Computed values

AlRhSc2 (P4/mmm)
functional: r2SCAN meta-GGA
elastic tensor component C11: 132 GPa
elastic tensor component C12: 107 GPa
elastic tensor component C13: 85.2 GPa
elastic tensor component C33: 128 GPa
elastic tensor component C44: 65.7 GPa
elastic tensor component C66: 74.2 GPa

CoLa6Ge2S14 (P3)
functional: r2SCAN meta-GGA
elastic tensor component C11: 104 GPa
elastic tensor component C12: 42.1 GPa
elastic tensor component C13: 46.2 GPa
elastic tensor component C33: 93.5 GPa
elastic tensor component C44: 36.8 GPa
elastic tensor component C14: -2.4 GPa